RPBE on rescaled rev-vdW-DF2 geometries gives a layer of atomic H on the Si-terminated NiSi2(111) surface (9.8 H atoms/nm²) (remark: the same calculation in rev-vdW-DF2 missed its lab check on pure metals) a mean adsorption energy per H atom (H taken from gaseous ½ H2, negative if exothermic) of -0.10 eV.
RPBE on rescaled rev-vdW-DF2 geometries gives a layer of atomic H on the Si-terminated IrSi(011) surface (axes b < a < c, 10.2 H atoms/nm²) (remark: the same calculation in rev-vdW-DF2 missed its lab check on pure metals) a mean adsorption energy per H atom (H taken from gaseous ½ H2, negative if exothermic) of -0.40 eV.
BEEF-vdW on rescaled rev-vdW-DF2 geometries gives a layer of atomic H on the Rh(111) surface (10.6 H/nm²) (remark: the same calculation in rev-vdW-DF2 missed its lab check on pure metals) a mean adsorption energy per H atom (H taken from gaseous ½ H2, negative if exothermic) of -0.29 eV.
RPBE on rescaled rev-vdW-DF2 geometries gives a layer of atomic H on the Ru(0001) surface (15.7 H/nm²) (remark: the same calculation in rev-vdW-DF2 missed its lab check on pure metals) a mean adsorption energy per H atom (H taken from gaseous ½ H2, negative if exothermic) of -0.41 eV.